First-principles data

orthorhombic InNa5O4(101) surface in Pmmn by the study of adsorption in HSE06 (starting from r2SCAN's structures) (remark: at this coverage) -> E_ads(H) from HSE06 -0.68 eV
rhombohedral Cr2Tc2Ti3(11-20) surface in R-3m by DFT (r2SCAN) -> surface formation energy 2.40 J m-2
monoclinic Au4C6Nb2Ta7(001) surface in P2/m by DFT (r2SCAN) -> r²SCAN adsorption energy E_ads of molecularly adsorbed H2O -0.28 eV
tetragonal Al2BiIrPd2 in P4/nmm, compare: mixture by RPBE -> GGA-RPBE atomic volume 18.02 A^3/atom, formation energy computed using the RPBE functional -0.680 eV/atom
rhombohedral C32Co8Li7O32Tl in R3m by hybrid DFT (HSE06) -> calculated energy gap including spin-orbit interaction 3.80 eV
tetragonal Hf4Mg3N8Ti in P-4m2 by revTPSS -> formation energy per atom -1.60 eV/atom
triclinic AsMo3O16Rb8 in P-1 by DFT (r2SCAN) -> shear elastic modulus 10 GPa, Young modulus 27 GPa
La3Ni2Cu9 in Immm by DFT (r2SCAN) -> mass density 7.96 g/cm^3, E_hull (compound itself excluded from the hull) 48 meV atom⁻¹, E_coh 4.15 eV/atom, DOS at the Fermi level 0.40 per eV per atom
double perovskite Ba2MgMoO6 by DFT (r2SCAN) -> ε_elec from r2SCAN 4.53
orthorhombic Ba3Ge4Se in Pnma, temperature: 700, phases: crystal by DFT (r2SCAN) -> mean atomic volume of the crystalline phase from first-principles MD at 700 K 33.26 A^3/atom
tetragonal Fe2Ru8Si3Sn2Ti5 in I4/mmm by r2SCAN+rVV10 -> mass density 9.02 g/cm^3, E_hull (compound itself excluded from the hull) 41 meV atom⁻¹, E_coh 6.20 eV/atom, DOS at the Fermi level 0.08 per eV per atom
Pd5Be4Se in I4/mmm by DFT-PBEsol -> mass density 8.52 g/cm^3, DOS at the Fermi level 0.37 per eV per atom
β-SSn(010) surface in Cmcm by HSE06, as a correction to r2SCAN+rVV10 (remark: the crystal distorts in a learned potential) -> ionisation potential at the HSE06 level 3.99 eV, EA (HSE06, most stable surface) 3.67 eV [measured: SSn (Pnma): ionisation energy = 4.71 eV (single crystal, 300 K, XPS), electron affinity = 3.65 eV (single crystal, 300 K, XPS and IPES)]
RbW2O6 in Pmma by DFT (r2SCAN) -> formation energy per atom -2.35 eV/atom
YBiSc2S6 in R3 by hybrid DFT (HSE06) -> formation energy per atom -1.71 eV/atom
LuO3Ti perovskite by hybrid DFT (HSE06) -> calculated E_gap 2.15 eV
ErScBi2 in P-3m1 by r2SCAN+rVV10 -> atomic volume 29.1 A^3/atom
Cs2K2MgIn2As4 in Pban by r2SCAN+rVV10 -> elongation of the crystal's equilibrium form 1.31, degree of flatness of the equilibrium particle shape 1.98, fractional area of the dominant set of symmetry-equivalent faces on the Wulff polyhedron 55 %, ⟨γ⟩_Wulff 0.27 J m-2, 5 nm particle formation energy -0.570 eV/atom, sphericity Ψ of the equilibrium particle shape 0.76
hexagonal Pt4Si7 in P63/mmc by DFT (r2SCAN) -> ⟨γ⟩_Wulff 1.04 J m-2, fractional area of the dominant set of symmetry-equivalent faces on the Wulff polyhedron 48 %, degree of flatness of the equilibrium particle shape 1.05, elongation of the crystal's equilibrium form 1, sphericity Ψ of the equilibrium particle shape 0.92, 5 nm particle formation energy -0.346 eV/atom
rhombohedral F6RbTa in R-3 by DFT (r2SCAN) -> atomic volume 16.2 A^3/atom
rhombohedral AgCl36Pu6Rb5 in R3 by r2SCAN+U -> calculated E_gap 0.60 eV
orthorhombic DyO3Sb(001) surface in Pnma by DFT (r2SCAN) (remark: 4f levels left out) -> ionization potential 5.43 eV
orthorhombic BeMg4Pd5 in Cmmm by DFT (r2SCAN) -> formation energy per atom -0.65 eV/atom
tetragonal Hg4Ti4Zn3 in I4/mmm by DFT (r2SCAN) -> magnetic moment per atom 0.00 Bohr magnetons per atom